tetragonal Rb2PoCl6 [I4/m, No. 87], (101) slab, 11.9 Å thick layer
functional: r²SCAN
electron affinity: 3.30 eV

monoclinic BaSnNb2O8 [C2/m, No. 12], (100) slab, 13.5 Å thick layer
functional: GGA-PBEsol
electron affinity: 4.34 eV

tetragonal SrPbSe2 [P4/mmm, No. 123], (110) slab, 9.2 Å thick layer
functional: vdW-DF3-opt2
electron affinity: 3.57 eV

trigonal Ra2SrPo3 [P-3m1, No. 164], (10-10) slab, 17.4 Å thick layer
functional: TM
electron affinity: 3.36 eV